Calculated properties

[PW91] Ru₃Ge in Pm3̄m (remark: doubtful): largest spin moment on one atom = 0.248 μB